First-principles data

r2SCAN predicts that LaPd2SbAs (P4/nmm) has a crystallographic density Dx of 8.531 g/cc, a mean distance to the closest neighbouring atom of 2.735 Å, a lattice constant a of 4.601 Å, a c-axis length of 10.08 Å and a mean As–neighbor distance (4 nearest neighbors) of 2.528 Å.
In experiments on ZnS0.5Te0.5 (alloy), the band gap is 2.36 eV. TASK predicts that STeZn2 (I-42d, No. 122) has a theoretical electronic band gap of 2.8 eV.
r2SCAN predicts that Al2CuRu (P4/mmm, No. 123) (m/n superlattice, m = 2, n = 2) has a crystallographic density Dx of 6.897 g/cc, a mean distance to the closest neighbouring atom of 2.548 Å, a lattice constant a of 3.005 Å, a c-axis length of 11.66 Å, a mean Ru–neighbor distance (8 nearest neighbors) of 2.558 Å and a mean Cu–neighbor distance (8 nearest neighbors) of 2.596 Å.
PET-OMAD-S (machine-learned potential) predicts that C3N6ScY (P21/m, No. 11) (m/n superlattice, m = 2, n = 2) has a formation energy of -0.8 eV atom⁻¹.